DFT results

DFT (r2SCAN) run on Al4Co8FeZr3 in Pm-3m, no. 221 finished: highest magnetic moment on any atom = 2.88 Bohr magnetons, magnetization = 0.44 T, absolute DOS spin polarization at EF = 100 %, energy gain of the FM state over the most stable alternative spin configuration = 10 meV per magnetic atom
r2SCAN+rVV10 run on Ta2O7C in C2/c, no. 15 finished: E_f = -2.52 eV/atom
DFT (r2SCAN) run on GaFeCa2O5 in Ima2, no. 46 finished: theoretical band gap = 1.27 eV
r2SCAN+rVV10 run on NaCdBi in Pnma, (210) surface finished: surface energy γ = 0.49 J m-2
DFT (r2SCAN) run on Al2GaScO6 in Cm, no. 8 finished: volume per atom = 10.5 Å^3/atom
r2SCAN+U run on MoHfO4 in P21/c, no. 14 finished: volume per atom = 12.1 Å^3/atom
DFT (r2SCAN) run on CoPb in P-3 (remark: the magnetic order is undecided) finished: net magnetization = 0.86 μB per atom
HSE06+D3 run on zinc-blende CdTe in F-43m, no. 216 finished: E_f = -0.47 eV/atom [expt.: formation enthalpy -100.8 kJ/mol (zincblende, 300 K)]
DFT (r2SCAN) run on Ta2VFe4Al in P4/mmm finished: E_f = -0.12 eV/atom
DFT (r2SCAN) run on Cu3O4 in Fm-3m, no. 225 finished: shear modulus μ = 37 GPa, Young's modulus E = 102 GPa
DFT (r2SCAN) run on RhBa3As3 in Cmcm, no. 63 (remark: the magnetic order is undecided) finished: highest magnetic moment on any atom = 0.36 Bohr magnetons, magnetization = 0.00 T, absolute DOS spin polarization at EF = 0.00 %, energy gain of the FM state over the most stable alternative spin configuration = -1 meV per magnetic atom
DFT (r2SCAN) run on MoCuCsS4 in I-4, no. 82 finished: volume per atom = 27.2 Å^3/atom
r2SCAN+U run on Ni3HgSbO8 in R-3m, no. 166 finished: E_f = -1.02 eV/atom
DFT (PBEsol) run on Cr2BeN3 in Cmc21, no. 36 finished: E_f = -0.60 eV/atom
DFT (r2SCAN) run on IrMn3 in I4/mmm, no. 139, (213) face finished: WF = 4.18 eV
DFT (r2SCAN) run on Os3MnLi in Pbcm, no. 57 finished: calculated density = 14.02 g cm⁻³, E_compound − E_competing phases = 60 meV/atom, E_coh = 5.82 eV/atom, total DOS at the Fermi energy = 0.56 per eV per atom